DFT-r2SCAN gives the Ni 2p photoelectron line of Pt2Mo-type VNi2 (reference: NiAl, in space group 221) a core-electron binding energy (CEBE) measured from the Fermi level of 852.57 eV, a BE shift of -0.23 eV, a core-level shift in the initial-state approximation of 0.06 eV and a final-state screening contribution to the chemical shift of -0.29 eV.
DFT-r2SCAN predicts that the Ti 2p photoelectron line of H-phase Ti2AlN (reference: titanium, in space group 194) has a core-electron binding energy (CEBE) measured from the Fermi level of 454.04 eV, a BE shift of 0.24 eV, a core-level shift in the initial-state approximation of 0.14 eV and a final-state screening contribution to the chemical shift of 0.10 eV.
DFT-r2SCAN gives the Y 3d photoelectron line of YPd2Sb (Fm-3m) (reference: yttrium, in space group 194) a core-electron binding energy (CEBE) measured from the Fermi level of 156.35 eV, a BE shift of 0.55 eV, a core-level shift in the initial-state approximation of 0.13 eV and a final-state screening contribution to the chemical shift of 0.43 eV.
DFT-r2SCAN gives the Cr 2p core level of Cr2AlC MAX phase (P63/mmc) (reference: chromium, in space group 229) a core-electron binding energy (CEBE) measured from the Fermi level of 573.75 eV, a BE shift of -0.51 eV, a core-level shift in the initial-state approximation of -0.34 eV and a final-state screening contribution to the chemical shift of -0.18 eV.
DFT-r2SCAN predicts that the Zn 2p core level of MnRh4Zn5 (C2/m) (reference: zinc, in space group 194) has a core-electron binding energy (CEBE) measured from the Fermi level of 1021.11 eV, a BE shift of -0.69 eV, a core-level shift in the initial-state approximation of -0.80 eV and a final-state screening contribution to the chemical shift of 0.11 eV.
DFT-HSE06 predicts that the Pt 4f7/2 photoelectron line of 1T-PtSe2 (P-3m1) has a core-electron binding energy (CEBE) measured from the Fermi level of 72.05 eV.
DFT-HSE06 gives the N 1s core level of antiperovskite Sc3InN (Pm-3m) a core-electron binding energy (CEBE) measured from the Fermi level of 396.58 eV.
DFT-HSE06 gives the Si 2p3/2 photoelectron line of Co3NiSi8 (Pm-3m) a core-electron binding energy (CEBE) measured from the Fermi level of 99.37 eV.
DFT-r2SCAN gives the Ir 4f photoelectron line of Ir2Al9 (P21/c) (reference: iridium, in space group 225) a core-electron binding energy (CEBE) measured from the Fermi level of 60.64 eV, a BE shift of -0.16 eV, a core-level shift in the initial-state approximation of -0.70 eV and a final-state screening contribution to the chemical shift of 0.55 eV.
DFT-HSE06 gives the Ge 3d5/2 photoelectron line of Ca2Pd3Ge (R-3m) a core-electron binding energy (CEBE) measured from the Fermi level of 28.71 eV.
DFT-r2SCAN predicts that the Ir 4f photoelectron line of CuAu-I-type MnIr (reference: iridium, in space group 225) has a core-electron binding energy (CEBE) measured from the Fermi level of 60.16 eV, a BE shift of -0.64 eV, a core-level shift in the initial-state approximation of -0.69 eV and a final-state screening contribution to the chemical shift of 0.04 eV.
DFT-r2SCAN predicts that the Ti 2p core level of HfTi7N8 (Fm-3m) (reference: titanium, in space group 194) has a core-electron binding energy (CEBE) measured from the Fermi level of 454.77 eV, a BE shift of 0.97 eV, a core-level shift in the initial-state approximation of 1.11 eV and a final-state screening contribution to the chemical shift of -0.14 eV.
DFT-r2SCAN gives the Zn 2p core level of TaZn2 (P63/mmc) (reference: zinc, in space group 194) a core-electron binding energy (CEBE) measured from the Fermi level of 1021.22 eV, a BE shift of -0.58 eV, a core-level shift in the initial-state approximation of -0.37 eV and a final-state screening contribution to the chemical shift of -0.22 eV.
DFT-r2SCAN predicts that the Al 2p photoelectron line of AlTa3N4 (Pm-3m) (reference: aluminium, in space group 225) has a core-electron binding energy (CEBE) measured from the Fermi level of 74.93 eV, a BE shift of 2.23 eV, a core-level shift in the initial-state approximation of 2.82 eV and a final-state screening contribution to the chemical shift of -0.58 eV.
DFT-r2SCAN predicts that the Nb 3d photoelectron line of Nb21S8 (I4/m) (reference: niobium, in space group 229) has a core-electron binding energy (CEBE) measured from the Fermi level of 203.14 eV, a BE shift of 0.84 eV, a core-level shift in the initial-state approximation of 0.89 eV and a final-state screening contribution to the chemical shift of -0.05 eV.
DFT-r2SCAN gives the Nb 3d photoelectron line of α-Nb2C (Pnma) (reference: niobium, in space group 229) a core-electron binding energy (CEBE) measured from the Fermi level of 203.11 eV, a BE shift of 0.81 eV, a core-level shift in the initial-state approximation of 0.65 eV and a final-state screening contribution to the chemical shift of 0.16 eV.